Simulation summary

crystal; case; method; remark; initial-state zinc 1s core-electron binding energy minus its mean value in the film without defects [eV]; initial-state Zn 1s core-level binding energy shift relative to the same atom in the defect-free structure [eV]
InGaZnO4 (amorphous); "Zn atom (neighbours O at 1.94, 1.95, 1.95 and 2.26 Å; nearest metal Zn at 3.15 Å; 2.22 Å from the defect) at an O vacancy (charge +2; the missing O was bonded to 2 Ga and 1 Zn; nearest metals Ga at 2.1 Å, Zn at 2.2 Å, Ga at 2.6 Å, Zn at 3.0 Å and In at 3.2 Å)"; DFT-r2SCAN; "not checked against measurements; a learned potential made the glass; without the cell's charged background, about 0.2 eV higher per unit of positive charge; with the core hole its sign may differ"; 0.09; 0.62